With r2SCAN with HSE06 band edges, we obtain for Ba vacancy in Ba2ScO3F in I4mm (site 2a at 0 0 0, in the growth that favours it most) an E_form at the VBM (q = +2) of 3.66 eV, an E_form at the VBM (q = 0) of 4.32 eV, an E_form at the VBM (q = -1) of 4.41 eV and an E_form at the VBM (q = -2) of 5.36 eV. Calculations on the (110) surface of Au₃Bi₄Nd₃ in I4̄3d, No. 220 (terminated by 2 Bi over NdAu, from the bulk band edges) with HSE06 (remark: 4f levels left out) yield a CBM depth below vacuum of 4.12 eV. Calculations on a Mg_Ga center in ordered Ga₁.₅Al₀.₅O₃ in P1̄, No. 2 (2i position, fractional coordinates 0.08, 0.32, 0.19) with HSE06 (remark: further charges may be stable) yield a (0/1-) defect level above the top of the valence band of 0.74 eV and a (0/1-) defect level below the bottom of the conduction band of 3.89 eV. With r²SCAN, we obtain for tin dissolved at low concentration in As₇Re₃ in Im3̄m, No. 229 (remark: it replaces As) a solution energy at the solubility limit of -0.03 eV and a solute relaxation volume of 4.8 Å³ per solute atom. Calculations on nickel dissolved at low concentration in WC-type molybdenum mononitride in P6̄m2, No. 187 with r²SCAN (remark: it replaces Mo; with a chemical potential of 0.0 eV for the replaced atom) yield an E_sol relative to the pure solute element of 0.38 eV. Calculations on KLiO₂Pb in C2/m, No. 12 with HSE06 yield a calculated monolayer bandgap Eg of 3.70 eV. Calculations on the (101̄1) surface of hexagonal elpasolite AlCs₂F₆Na in R3̄m, No. 166 (terminated by 0.5 F (out of 3 F) over F and, on the other side, terminated by 2.5 F (out of 3 F) over Cs) with r²SCAN yield a mean surface excess energy per unit area of 0.57 J m⁻², a position of filled surface states above the valence band edge of 1.20 eV, a depth of empty surface states below the conduction band minimum of 1.01 eV and an average isotropic surface stress (positive = tensile) of 0.0 N/m. With r²SCAN, we obtain for the (112̄0) surface of ErPdTl in P6̄2m, No. 189 (terminated by 2 Pd (out of 3 Pd) over Er and, on the other side, terminated by Pd (out of 3 Pd) over 2 Tl) a mean surface excess energy per unit area of 1.21 J m⁻² and an average isotropic surface stress (positive = tensile) of 0.9 N/m. With HSE06, we obtain for the (110) surface of Ba₂O₇Si₂Zn in C2/c, No. 15 (terminated by O over O and Si, from the bulk band edges) a CBM depth below vacuum of 1.66 eV. Calculations on titanium dissolved at low concentration in AlCu₃ in Pmmn, No. 59 with r²SCAN (remark: it replaces Al) yield a solution energy at the solubility limit of 0.53 eV and a solute relaxation volume of 2.3 Å³ per solute atom. With r2SCAN+rVV10, we obtain for the (111) surface of Ba2SrCaSe4 in P2/m (ending in Ba2SrCaSe4 over Ba2SrCaSe4, from the bulk band edges) a CBM depth below vacuum of 2.37 eV. Calculations on the (100) surface of B₄CeOs₄ in P4₂/n, No. 86 (terminated by a half layer of Ce over Os) with r²SCAN yield an E_vac − EF of 3.36 eV.